DFT results

compound	symmetry	system	method	near-Fermi-level density of states (DOS, window half-width ≈ 0.4 eV) [states/eV per atom]
Zr-Au-Ag compound ZrAu₆Ag	No. 12	V_Au× center (next to 1 Ag, 8 Au and 3 Zr), calculated in a cell of 32 atoms	HISS	0.320